## CC(O)CHCO(ads) → CHC(C)O(ads) + CO(ads) on Mo(111)
rev-vdW-DF2 results
C-C distance in the transition state (breaking bond): 1.81 Å
magnitude of the transition state's imaginary frequency (rigid slab): 292 cm-1
net Bader charge on the adsorbate in the transition state: -2.82 e
zero-point correction to the forward barrier: -0.07 eV

## CHCHCCHCH dissociation into CHCHC and C2H2 on the Ni-terminated (100) surface of δ-Ni2Si (lattice axes b < a < c)
rev-vdW-DF2 results
C-C distance in the transition state (breaking bond): 2.02 Å
magnitude of the transition state's imaginary frequency (rigid slab): 156 cm-1
net Bader charge on the adsorbate in the transition state: -2.34 e
zero-point correction to the forward barrier: -0.08 eV

## C2H5(ads) → CH3(ads) + CH2(ads) on Al3Ti(110) with Al termination
rev-vdW-DF2 results
C-C distance in the transition state (breaking bond): 2.20 Å
magnitude of the transition state's imaginary frequency (rigid slab): 484 cm-1
net Bader charge on the adsorbate in the transition state: -1.35 e
zero-point correction to the forward barrier: -0.14 eV

## CCHCCHCO(ads) → CHCCHC(ads) + CO(ads) on Ir(111)
rev-vdW-DF2 results
C-C distance in the transition state (breaking bond): 2.01 Å
magnitude of the transition state's imaginary frequency (rigid slab): 625 cm-1
net Bader charge on the adsorbate in the transition state: -0.73 e
zero-point correction to the forward barrier: -0.08 eV

## splitting off of C from adsorbed CHC, leaving adsorbed CH, on Si-terminated tetragonal MoSi2(112)
rev-vdW-DF2 results
remark: a much lower path may exist
C-C distance in the transition state (breaking bond): 1.85 Å
magnitude of the transition state's imaginary frequency (rigid slab): 368 cm-1
net Bader charge on the adsorbate in the transition state: -2.94 e
zero-point correction to the forward barrier: -0.08 eV

## surface reaction CCHCC(a) → CHC(a) + C2(a) over Si-terminated PtSi(011) (axes b < a < c)
rev-vdW-DF2 results
C-C distance in the transition state (breaking bond): 2.15 Å
magnitude of the transition state's imaginary frequency (rigid slab): 323 cm-1
net Bader charge on the adsorbate in the transition state: -2.14 e
zero-point correction to the forward barrier: -0.11 eV

## formation of C2H2* and C* from CHCHC* on the Mo/N-terminated (001) facet of β-phase Mo2N
rev-vdW-DF2 results
remark: the surface itself rearranges
C-C distance in the transition state (breaking bond): 1.83 Å
magnitude of the transition state's imaginary frequency (rigid slab): 351 cm-1
net Bader charge on the adsorbate in the transition state: -1.24 e
zero-point correction to the forward barrier: -0.07 eV

## CH2C(O)O(ads) → CH2(ads) + CO2(ads) on Ru(0001)
rev-vdW-DF2 results
C-C distance in the transition state (breaking bond): 1.89 Å
magnitude of the transition state's imaginary frequency (rigid slab): 411 cm-1
net Bader charge on the adsorbate in the transition state: -0.88 e
zero-point correction to the forward barrier: -0.14 eV

## the reaction CH3C* → CH3* + C* on Si/Ti-terminated C54-TiSi2(131) (axes a < b < c)
rev-vdW-DF2 results
remark: the surface itself rearranges
C-C distance in the transition state (breaking bond): 2.23 Å
magnitude of the transition state's imaginary frequency (rigid slab): 375 cm-1
net Bader charge on the adsorbate in the transition state: -2.15 e
zero-point correction to the forward barrier: -0.10 eV

## the reaction chain-C6* → CCCCC* + C* on Si-terminated NbSi2(10-12), chain-C6: a chain of bare carbon atoms
rev-vdW-DF2 results
remark: the surface itself rearranges
C-C distance in the transition state (breaking bond): 1.93 Å
magnitude of the transition state's imaginary frequency (rigid slab): 418 cm-1
net Bader charge on the adsorbate in the transition state: -5.50 e
zero-point correction to the forward barrier: -0.09 eV

## C2H4* -> 2 CH2* on Si-terminated tetragonal WSi2(112)
rev-vdW-DF2 results
C-C distance in the transition state (breaking bond): 2.15 Å
magnitude of the transition state's imaginary frequency (rigid slab): 156 cm-1
net Bader charge on the adsorbate in the transition state: -1.47 e
zero-point correction to the forward barrier: -0.09 eV

## CHC(C)CHCHC(ads) → CHCHC(ads) + CHCC(ads) on NiSi2(111) with Si termination
rev-vdW-DF2 results
remark: the surface itself rearranges
C-C distance in the transition state (breaking bond): 2.16 Å
magnitude of the transition state's imaginary frequency (rigid slab): 361 cm-1
net Bader charge on the adsorbate in the transition state: -3.75 e
zero-point correction to the forward barrier: -0.08 eV

## the reaction CHCHCHCCH* → CHCHCH* + CHC* on Si-terminated TaSi2(10-12)
rev-vdW-DF2 results
C-C distance in the transition state (breaking bond): 2.25 Å
magnitude of the transition state's imaginary frequency (rigid slab): 376 cm-1
net Bader charge on the adsorbate in the transition state: -2.89 e
zero-point correction to the forward barrier: -0.10 eV

## CCCC* dissociation into CCC* and C* on the Al-terminated RuAl(100) surface
rev-vdW-DF2 results
C-C distance in the transition state (breaking bond): 2.48 Å
magnitude of the transition state's imaginary frequency (rigid slab): 27 cm-1
net Bader charge on the adsorbate in the transition state: -4.25 e
zero-point correction to the forward barrier: -0.04 eV

## CHCHC* → CHC* + CH* on Rh(111) precovered with 4.0 N atoms/nm², 1.01 nm² cell
rev-vdW-DF2 results
C-C distance in the transition state (breaking bond): 2.04 Å
magnitude of the transition state's imaginary frequency (rigid slab): 449 cm-1
net Bader charge on the adsorbate in the transition state: -0.52 e
zero-point correction to the forward barrier: -0.11 eV

## CH2C(C)CH2* → CH2CC* + CH2* on Al-terminated θ-CuAl2(001)
rev-vdW-DF2 results
C-C distance in the transition state (breaking bond): 2.22 Å
magnitude of the transition state's imaginary frequency (rigid slab): 346 cm-1
net Bader charge on the adsorbate in the transition state: -3.20 e
zero-point correction to the forward barrier: -0.11 eV